Computed values

Crystal  Case  Functional  Result
Si (elemental silicon)  defect pair of a chromium interstitial defect and a boron substitutional, charge 0, spin 5/2, about C3v symmetry, nucleus: Si with 4 Si at 2.35 to 2.36 Å, 4.61 Å from the atom with the most spin, mean of 3 alike  HSE06  N↑ − N↓ in the atom's Voronoi cell 0.009 electrons; spin-up minus spin-down s occupation in the atom's PAW sphere 0.002 electrons; p contribution to the site's PAW-sphere spin magnetisation 0.001 electrons; d-projected spin magnetization within the atom's PAW sphere 0.001 electrons
β-carborundum  defect pair of a missing carbon atom and a missing carbon atom, 3C polytype, charge +1, spin 1/2, about Cs symmetry, nucleus: Si with 4 C at 1.88 to 1.90 Å, 3.06 Å from the atom with the most spin, mean of 2 alike  PBEsol on HSE06 geometries  N↑ − N↓ in the atom's Voronoi cell 0.009 electrons